[r2SCAN meta-GGA] BaNd4Os5Si15 (I4), (100) facet: surface formation energy = 1.48 J m-2
[r2SCAN0] Mg8WO4(SO4)7 (Cm): cell volume per atom = 11.2 Å3/atom